Simulation summary

Formula, Case, Functional, Remark, Mo 3d chemical shift relative to the same atom in the absence of the defect [eV]
amorphous Al₂O₃ sandwiched between Mo(110) electrodes with 6.2 additional O atoms/nm², "Mo atom (bonded to 1 O at 2.47 Å, 1 Cl at 2.48 Å and 9 Mo at 2.53 to 3.23 Å; bonded to the added Cl; in the electrode's outer plane) at interstitial Cl (2.2 Å into the amorphous Al2O3 from the electrode's outer plane) in a stack", r²SCAN ΔSCF, "atoms' shifts narrowly missed their lab check; one small model of the interface; the stack has a lower, rebuilt form; includes a wider rearrangement of the stack", -0.39